First-principles data

We ran LDA (VWN) on tetragonal Ni-Al-Ga compound Ni₂AlGa (space group P4/mmm) and found that its N(E) within ~0.2 eV of E_F is 0.420 states/eV per atom and its mean magnitude of the group velocity on the Fermi surface is 6.780 10⁵ m/s.
When orthorhombic YZnNiGe₂ (yttrium zinc nickel germanide) (space group F222) is calculated with PET-OMat-S (machine-learned potential), the atomic volume is 17.1 Å³/atom.
When LaY3Rh4 (space group Cm) is calculated with PBEsol, the N(E) within ~0.4 eV of E_F is 0.454 states/eV per atom, the VRH shear modulus G is 27.78 GPa, the polycrystalline Young's modulus (Hill) is 76.20 GPa, the highest Γ-point phonon frequency of the simulation cell is 173.4 cm⁻¹, the mixing energy relative to LaRh and YRh in the Cmcm structure is 5.197 meV atom⁻¹ and the Poisson's ratio (Hill) is 0.372.
When triclinic MgCdGe₂P₃As (space group P1) is calculated with GLLB-SC, the m_e* is 0.14 m₀.